DFT results

| Formula | System | Functional | Remark | net Bader charge per unit area of the lower Cu [e/nm²] | Bader charge transfer per unit area, TaN (positive when the TaN donates electrons) [e/nm²] | net Bader charge per unit area of the upper Cu [e/nm²] |
|---|---|---|---|---|---|---|
| fcc Cu(111) / 7 atomic planes of Ta-terminated WC-type TaN(0001) / fcc Cu(111) junction | listed from the bottom up, matched at 4:3:4 surface cells, strained by up to 0.4%, each crystal's close-packed rows turned from the last one's by 30° then 30°, the two leads twinned | r2SCAN meta-GGA | an idealized interface | -3.6 | 7.3 | -3.6 |